* low-density amorphous InGaZnO₄ (5.53 g/cm³), O atom (bonded to 2 In and 2 Ga at 1.83 to 2.46 Å), defect-free quenched configuration #2: LAK on r2SCAN geometries (remark: such values missed their lab check; a learned potential made the glass) ¹⁷O quadrupole coupling constant (C_Q) 3.41 MHz